compound; symmetry; system; method; mean density of states in a window of roughly ±0.4 eV centred on E_F [states/eV per atom]
Cu; -; substitutional Ga (GaCu), 1 in every 27 substituted; PBEsol; 0.284
Ti2GaC; R3m; Al substituting for Ga, 25% Al; r2SCAN; 0.376
BaPdAgSn2; Cmme; Co substituting for Pd, 1 in 6; LDA; 0.541
Mg6Sn5Bi; C2/m; substitutional Sb on the Sn site (SbSn) (site 3 of 3), 1 in every 10 substituted; r2SCAN; 0.403
Ca2Rh3As; R-3m; neutral As vacancy (VAs), cell size N_atoms = 24; r2SCAN+D3(BJ)-ATM; 0.537
MgLa2Rh3Ge4; P-4m2; -; r2SCAN; 0.589
RuCu3Al8; Pm-3m; -; HSE06; 0.351
Ru2Ni5Ge2Si2; P3m1; substitutional Pt on the Ni site (PtNi) (next to 1 Ge, 3 Ni, 6 Ru and 4 Si), 1 in every 15 substituted; HSE06; 0.307